Calculated properties

CdRhCl₆ in No. 148; PBEsol; formation energy: -0.71 eV per atom
Hf₄MoSe₅Te₅ in No. 156; HSE06 (remark: doubtful: it includes the strain energy of another functional's geometry); formation energy: -1.01 eV per atom
CuCaAlSe₃ in No. 8; HSE06; formation energy: -1.14 eV per atom
Hf₃TaSe₈ in No. 164; rVV10 (remark: doubtful: it includes the strain energy of another functional's geometry); formation energy: -1.11 eV per atom